First-principles data

Q: What does B3LYP-D4/C-PCM give for the second TS of F⁻-induced Si–O bond scission in aqueous SiF3-OSiH3 (a molecular model of SiO2) (1 further explicit water, etchant at 1 mol/L, associative path; at this point: Si-F forms and H transfer)?
A: The Si-O distance (bond to the leaving group) is 1.654 Å, the magnitude of the imaginary frequency is 351 cm-1, the Si-F distance (forming bond) is 2.360 Å and the angle between the forming bond and the bond to the leaving group is 166 degrees.

Q: What does RPBE on r2SCAN+rVV10 geometries give for the Pt/o-HfO2/Pt stack in short circuit ((001)-oriented Pca2_1 film, (111)-oriented metal) (8 cation planes thick, fcc Pt strained to fit the film, abrupt single-domain model, polarization counted from cubic fluorite) (remark: the same calculation in HSE06 missed its lab check; the electrode is strained by up to 6.2%; an electrode reconstructed)?
A: The hole barrier (interface that the polarization points toward) is 1.29 eV.

Task: estimate the HSE result for Ir(Si) in beta-silicon nitride (charge 0, spin 1/2, about Cs symmetry, nucleus: N with 3 Si at 1.72 Å, 4.41 Å from the atom with the most spin).
Answer: principal ¹⁴N hyperfine value (smallest in size) 2.88 MHz, principal ¹⁴N hyperfine value (middle in size) 2.95 MHz, principal ¹⁴N hyperfine value (largest in size) 5.40 MHz and core-polarization part of the isotropic ¹⁴N hyperfine coupling -0.73 MHz

Task: estimate the r2SCAN+rVV10//rev-vdW-DF2 result for N adatom on Rh(111) with a preadsorbed N,N′-dimethylacetamidinate coverage of 2.5 nm⁻² (1.57 nm² cell, Me-amd: N,N'-dimethylacetamidinate) (remark: the same calculation in rev-vdW-DF2 missed its lab check on clean surfaces; the slab's lower magnetic state isn't used).
Answer: formation energy (against NH3(g) and H2(g)) 0.34 eV

Task: estimate the RPBE//r2SCAN+rVV10 result for the removal of one surface atom as SrCl2(g) on tetragonal SrTiO3(001) (SrO termination), clean at the outset, after O→Cl exchange of 0.8 O per nm² with 2 Cl per O removed (1.21 nm² cell) (remark: not checked against measurements; an upper bound).
Answer: removal energy (at the easiest site found, with any ligands taken from the surface) 4.29 eV

Task: estimate the rev-vdW-DF2//r2SCAN+rVV10 result for SiH2(NEt2)2 adsorbed on bare Cu2O(111) (coverage 0.81 per nm², intact) (remark: not checked against measurements; at best metastable, as a reacted form is lower in r2SCAN+rVV10).
Answer: adsorption energy (negative if bound) -1.45 eV

Task: estimate the HSE06 ΔSCF on r2SCAN+rVV10 geometries result for an N atom (bonded to 2 H and N, and to Si of the surface) of intact adsorbed N2H4 on pristine Si0.5Ge0.5(100) with buckled dimers in a p(2×2) arrangement (coverage 0.82 per nm²) (remark: not checked against measurements; one random arrangement of the alloy).
Answer: core-level N 1s binding-energy shift (relative to N bonded to 2 H and N in gaseous N2H4) 1.01 eV

Q: What does PBEsol on r2SCAN geometries give for a Ti vacancy (4.2 Å into the electrode from the electrode's outer plane; nearest its centre are N at 2.2 Å, N at 2.2 Å and N at 2.2 Å) in a stack of m-phase HfO2(010) film between TiN(001) contacts with 3.7 added oxygen atoms per square nanometer (remark: atoms' shifts narrowly missed their lab check; one small model of the interface)?
A: The initial-state N 1s binding-energy shift caused by the defect (mean over 5 atoms 2.2 Å from the defect's centre, the lower in value of 2 sorts there) is -0.51 eV, the initial-state N 1s binding-energy shift caused by the defect (one atom 2.2 Å from the defect's centre, the higher in value of 2 sorts there) is -0.40 eV, the initial-state Ti 2p binding-energy shift caused by the defect (mean over 2 atoms 2.8 Å from the defect's centre) is 0.08 eV, the initial-state Ti 2p binding-energy shift caused by the defect (mean over 4 atoms 2.9 Å from the defect's centre, the lower in value of 2 sorts there) is -0.02 eV, the initial-state Ti 2p binding-energy shift caused by the defect (mean over 4 atoms 2.9 Å from the defect's centre, the higher in value of 2 sorts there) is 0.03 eV and the initial-state Ti 2p binding-energy shift caused by the defect (one atom 3.0 Å from the defect's centre) is 0.04 eV.

Q: What does r2SCAN+rVV10//rev-vdW-DF2 give for the reaction CH3N(CH3)CH2CH2* → CH3N(CH3)CHCH2* + H* on Al-terminated Ni2Al3(10-11) (remark: the same calculation in rev-vdW-DF2 missed its lab check; the barrier may be too low, as DFT didn't follow the whole path)?
A: The activation barrier from the adsorbed reactant is 1.44 eV.

Task: estimate the HSE result for the Zr(Al)–Ca(Al) center in corundum (alumina) (charge +1, spin 1/2, about C1 symmetry, nucleus: Al with 6 O at 1.85 to 1.98 Å, 1.87 Å from the atom with the most spin).
Answer: net spin on the atom (in its Voronoi cell) -0.004 electrons, net s spin on the atom (in its PAW sphere) -0.001 electrons, net p spin on the atom (in its PAW sphere) -0.003 electrons and net d spin on the atom (in its PAW sphere) -0.001 electrons

Q: What does harmonic transition-state theory on r2SCAN+rVV10//rev-vdW-DF2 give for the reaction Si2Cl6* → 2 SiCl3* on Si-terminated Mo3Si(110) precovered with 3.0 N(CH3)2 per nm² (1.35 nm² cell) (remark: the same calculation in rev-vdW-DF2 missed its lab check on clean surfaces' barriers; the layer rearranges into a higher form than its reference, and a lower one may exist; no saddle was found on the path; may be too fast, as any rise to the separated fragments isn't counted)?
A: The log10 of the forward rate constant in s⁻¹ (200 °C) is -1.6, the log10 of the forward rate constant in s⁻¹ (300 °C) is 0.9, the log10 of the forward rate constant in s⁻¹ (400 °C) is 2.6 and the log10 of the reaction probability per collision from the gas (300 °C, if the layer doesn't block it) is -12.2.

Q: What does DFT-LDA give for polar orthorhombic (Pca21) HfO2 with Ba on 6.25% of the cation sites and Nb on 12.5% of the cation sites (stress-free, one quasi-random Hf26Nb4Ba2O64 cell, single domain, axis 1 the long one and 3 along the polarization as counted from fluorite) (remark: not checked against measurements)?
A: The piezoelectric constant e33 is -1.41 C/m², the piezoelectric constant e31 is -1.71 C/m², the piezoelectric constant e32 is -1.88 C/m², the piezoelectric constant e15 is -0.25 C/m² and the piezoelectric constant e24 is 0.64 C/m².

Q: What does r2SCAN+rVV10 give for defective BaTiO3 in the perovskite structure with 1 O vacancy and 2 Ti-site Er per 8 f.u. (lowest arrangement found, stress-free, space group P1, pseudocubic axes a ≤ b ≤ c) (remark: this method missed its lab check)?
A: The soft-mode frequency along a is 170 cm-1, the soft-mode frequency along b is 169 cm-1, the soft-mode frequency along c is 164 cm-1, the soft-mode share of the ionic permittivity along a is 0.23, the soft-mode share of the ionic permittivity along b is 0.27 and the soft-mode share of the ionic permittivity along c is 0.10.

Q: What does GGA-PBEsol give for the band of the C-C stretch of CH bonded to two C and Ru (mixed with the bend of CH bonded to two C and Ru; scissor of CH2 bonded to two C; the higher in wavenumber of 2 such; one mode per cell) at the reacting site after the step Ru(chd)(CO)3 → Ru(chd)(CO)2* + CO (chd = 1,3-cyclohexadiene) on (101)-oriented alpha-cristobalite SiO2 with 4.9 Q3 Si-OH surface sites per nm² (1.6 nm² cell) (remark: the product may have lower forms)?
A: The mean length of the stretching bonds is 1.420 Å.

Task: estimate the r2SCAN on HSE06 geometries result for the Ta(Hf)–C(O) center in HZO (HfZrO4) (Pc, no. 7) (polar orthorhombic phase, Hf and Zr in alternate (001) planes, charge 0, spin 1/2, on the O site with 2 Hf and 1 Zr at a mean 2.11 Å, about C1 symmetry, nucleus: O with 2 Hf at 2.05 to 2.15 Å and 1 Zr at 2.14 Å, 2.72 Å from the atom with the most spin) (remark: this charge is never the stable one).
Answer: quadrupole coupling eQVzz/h of ¹⁷O 1.53 MHz and net spin on the atom (in its Voronoi cell) 0.042 electrons

Q: What does HSE give for the Sc(Al)–S(N) center in wurtzite aluminum nitride (charge 0, spin 1/2, about Cs symmetry, nucleus: N with 3 Al at 1.83 to 1.85 Å and 1 Sc at 2.14 Å, 2.14 Å from the atom with the most spin)?
A: The principal ¹⁴N hyperfine value (smallest in size) is 1.16 MHz, the principal ¹⁴N hyperfine value (middle in size) is -2.53 MHz, the principal ¹⁴N hyperfine value (largest in size) is -2.55 MHz and the core-polarization part of the isotropic ¹⁴N hyperfine coupling is -0.56 MHz.

Task: estimate the r2SCAN ΔSCF on r2SCAN+rVV10 geometries result for a C atom (in C2H4; bonded to 2 H and C, and to Cu of the surface; one of 2 alike) of the adsorbed product of the step Et* → CH2=CH2* + H* (earlier: Et is adsorbed alone) on adsorbate-free Cu(111) (coverage 1.14 per nm²) (remark: the product may have lower forms).
Answer: core-level C 1s binding energy (from the Fermi level, calibrated to one measured line) 284.01 eV

Task: estimate the r2SCAN ΔSCF result for a Zn atom (with a share of the trapped electrons; neighbours O at 2.04, 2.07 and 2.11 Å; nearest metal Zn at 2.67 Å; 1.57 Å from the defect) at an O vacancy with one H 3.4 Å away (charge -1; as H on metal; the missing O was bonded to 1 Ga and 2 Zn; the metals nearest to the vacant site are Zn at 1.6 Å, Zn at 1.7 Å, Zn at 2.1 Å, Zn at 2.2 Å and Zn at 3.3 Å) in amorphous oxide with a metal composition of In:Ga:Zn = 1:1:4 (remark: not checked against measurements; a learned potential made the glass; it may ionize in a larger cell; metals trap two of the electrons, and in HSE06 such forms are almost never as stable as charge +1; includes a lasting rearrangement of the glass; without the cell's charged background, about 0.2 eV higher per unit of positive charge).
Answer: core-level Zn 2p binding-energy shift (relative to its element's mean in the defect-free film) -0.01 eV

Task: estimate the r²SCAN result for an O atom (bonded to 2 In and 1 Ga; 3.63 Å from the defect) at interstitial H (charge -1; as a hydroxyl; nearest metals In at 2.5 Å, In at 2.6 Å, Zn at 2.6 Å, Zn at 2.7 Å and Zn at 2.7 Å) in amorphous oxide with a metal composition of In:Ga:Zn = 3:1:2 (remark: such values missed their lab check; a learned potential made the glass; metals trap two of the electrons, and in HSE06 such forms are almost never as stable as charge +1; includes a lasting rearrangement of the glass).
Answer: quadrupole coupling C_Q of ¹⁷O 4.99 MHz and field-gradient asymmetry η 0.62

Q: What does r²SCAN give for a Ga atom (bonded to 4 O; to 5 O without the defect; 3.76 Å from the defect) at an O vacancy (charge +2; the missing O was bonded to 3 In; nearest metals In at 2.3 Å, In at 2.5 Å, In at 2.8 Å, In at 3.0 Å and In at 3.1 Å) in amorphous oxide with a metal composition of In:Ga:Zn = 4:1:1 (remark: not checked against measurements; a learned potential made the glass; without the cell's charged background, about 0.2 eV higher per unit of positive charge; with the core hole its sign may differ)?
A: The initial-state Ga 1s binding-energy shift (relative to its element's mean in the defect-free film) is -0.16 eV and the initial-state Ga 1s binding-energy shift (relative to the same atom without the defect) is 0.12 eV.

Task: estimate the r2SCAN-D4/SMD//B3LYP-D4 result for the reaction in which HF, acting with the H3O⁺ cation, splits the Ge–O bond of GeF3–OSi(OH)3 (a cluster model of germanium silicate) in water (3 further explicit waters, etchant at 1 mol/L, its parts already together, associative path) (remark: this method missed its lab check).
Answer: Gibbs energy of the reactant complex relative to the separated reactants (25 °C) 17.6 kJ/mol, Gibbs energy of the first intermediate relative to the separated reactants (adduct, 25 °C) -24.8 kJ/mol, Gibbs energy of the second transition state relative to the separated reactants (Ge-O forms, 25 °C) -4.8 kJ/mol, Gibbs energy of the second intermediate relative to the separated reactants (adduct, 25 °C) -29.9 kJ/mol, Gibbs energy of the third transition state relative to the separated reactants (H transfer, 25 °C) -33.3 kJ/mol and Gibbs energy of the third intermediate relative to the separated reactants (adduct, 25 °C) -34.6 kJ/mol

Task: estimate the r2SCAN+rVV10//rev-vdW-DF2 result for the dissociation of adsorbed HfHF into adsorbed HfF and H on the Hf/N-terminated HfN(100) surface (remark: this method puts whole depositions too far uphill).
Answer: reaction energy (each species adsorbed separately) 0.83 eV

Q: What does r²SCAN give for Fe(Ga) in zincblende gallium arsenide (F-43m, no. 216) (net spin 5 μB at charge 0 and 4 μB at charge -1) (remark: such values missed their lab check)?
A: The relaxation energy (charge 0, from the geometry of charge -1) is 0.07 eV, the Huang Rhys factor (charge 0, from the geometry of charge -1) is 3.0, the effective phonon energy (charge 0, along the 0/-1 configuration coordinate) is 19 meV, the relaxation energy (charge -1, from the geometry of charge 0) is 0.07 eV, the Huang Rhys factor (charge -1, from the geometry of charge 0) is 3.0 and the effective phonon energy (charge -1, along the 0/-1 configuration coordinate) is 20 meV.

Q: What does LAK on r2SCAN geometries give for an O atom (neighbours Ga at 1.84 Å (which has 3 O), Ga at 1.89 Å (4 O), Zn at 2.01 Å (4 O); 1.87 Å from the defect) at an O vacancy with one H 3.8 Å away (charge -1; as H on metal; the missing O was bonded to 3 Ga; the metals nearest to the vacant site are Ga at 1.4 Å, In at 2.1 Å, Zn at 2.4 Å, Ga at 3.3 Å and Ga at 3.4 Å) in amorphous oxide with a metal composition of In:Ga:Zn = 1:3:2 (remark: such values missed their lab check; a learned potential made the glass; metals trap two of the electrons, and in HSE06 such forms are almost never as stable as charge +1; the sign means little, as η is near 1)?
A: The quadrupole coupling C_Q of ¹⁷O is 3.95 MHz and the field-gradient asymmetry η is 0.95.

Task: estimate the r2SCAN-D4//rev-vdW-DF2 result for solid In(C8H7F3NO2)3 (C8H7F3NO2 has SMILES Cc1nc(C=C([O-])C(F)(F)F)oc1C) (molecular crystal, space group Pbca, 8 formula units per primitive cell, hypothetical packing copied from the Al analogue) (remark: the same calculation in rev-vdW-DF2 missed its lab check on differences between like compounds).
Answer: static sublimation energy (no vibrations) 160.6 kJ/mol, sublimation enthalpy at 298 K (estimated as the static energy minus 2RT) 155.6 kJ/mol and D4 dispersion part of the static sublimation energy 104.1 kJ/mol

Task: estimate the ωB97M-V/C-PCM//B3LYP-D4 result for the aqueous cleavage of the Ge-Ge bond of GeH2(GeH3)-GeH3 (a cluster model of germanium) by HF (1 further explicit water, etchant at 1 mol/L, direct path with no adduct) (remark: this method missed its lab check).
Answer: Gibbs energy of the reactant complex relative to the separated reactants (25 °C) 36.8 kJ/mol, Gibbs energy of the transition state relative to the separated reactants (Ge-F forms, Ge-Ge breaks and H transfer, 25 °C) 226.5 kJ/mol and Gibbs energy of the product complex relative to the separated reactants (25 °C) 39.1 kJ/mol

Task: estimate the HSE06 on r2SCAN geometries result for a Ga atom (bonded to 4 O; 3.64 Å from the defect) at an O vacancy holding two H (charge 0; as one H on metal and a hydroxyl; the missing O was bonded to 3 In; nearest metals In at 2.0 Å, In at 2.2 Å, In at 2.3 Å, Zn at 3.0 Å and In at 3.2 Å) in amorphous InGaZnO4 (remark: such values missed their lab check; a learned potential made the glass; includes a lasting rearrangement of the glass).
Answer: quadrupole coupling C_Q of ⁷¹Ga 25.0 MHz

Q: What does r2SCAN+rVV10//rev-vdW-DF2 give for N(CH3)2 adsorbed on Si-terminated tetragonal MoSi2(112) precovered with 1.2 N(CH3)2 per nm² (1.65 nm² cell) (remark: the same calculation in rev-vdW-DF2 missed its lab check on clean surfaces)?
A: The formation energy (against CH4(g), NH3(g) and H2(g)) is 0.86 eV.

Task: estimate the HSE result for a complex of one oxygen vacancy and 2 hydrogen atoms near the interface of SiO2 on the polar surfaces of GaN (1.4 Å into the amorphous SiO2 from interface 2, the N face, (000-1), of GaN against SiO2) (remark: one site in one model).
Answer: net spin moment (charge state +2) 0.00 μB

Q: What does HSE06 (partly with r2SCAN force constants) + T-matrix and Boltzmann transport give for Ga on Zr's site in monoclinic ZrO2 (P21/c) (charge -1, no free-carrier scattering, 1e20 defects/cm³) (remark: the same calculation in r2SCAN missed its lab check on dopants that give free carriers; the defect's scattering is probably a little low; the host's anharmonic force constants fit less well than usual)?
A: The mean phonon-defect scattering rate (1.5 THz) is 2.3 ns⁻¹, the mean phonon-defect scattering rate (2 THz) is 9.5 ns⁻¹ and the mean phonon-defect scattering rate (4 THz) is 85 ns⁻¹.

Q: What does r²SCAN give for Os(i) migration in dimolybdenum carbide (Mo2C) (Pbcn, no. 60) (axes a < c < b) (remark: not checked against measurements)?
A: The migration barrier (along [001]) is 0.59 eV, the migration barrier (in all three dimensions) is 1.31 eV and the solution energy at the highest saddle (against bulk Os) is 6.77 eV.

Task: estimate the RPBE//rev-vdW-DF2 result for cyclo[CCH(O)CH2CH2CCHCH2CH2]* + O* → cyclo[CCCH2CH2CCH(O)CH2CH2]* + OH* on Ir(100) (remark: not checked against measurements).
Answer: reaction energy (each species adsorbed separately) -0.53 eV